DFT results

Calculations on Ti5Ga2P2 (Cmce, No. 64) with DFT (r2SCAN) yield a colour CIELAB (L*) of 76, a colour CIELAB (a*) of 2, a colour CIELAB (b*) of 2 and a colour CIELAB (C*) of 3. With DFT (r2SCAN), we obtain for Ti4NbRu5 (P4/mmm, No. 123) a colour CIELAB (L*) of 81, a colour CIELAB (a*) of 0.00, a colour CIELAB (b*) of -4 and a colour CIELAB (C*) of 4. With DFT (r2SCAN), we obtain for TiTaGeC (P-6m2, No. 187) a colour CIELAB (L*) of 74, a colour CIELAB (a*) of 2, a colour CIELAB (b*) of 2 and a colour CIELAB (C*) of 3. Calculations on NdPt2Si2 (P4/nmm, No. 129) with DFT (r2SCAN) yield a colour CIELAB (L*) of 71, a colour CIELAB (a*) of 0.00, a colour CIELAB (b*) of 8 and a colour CIELAB (C*) of 8.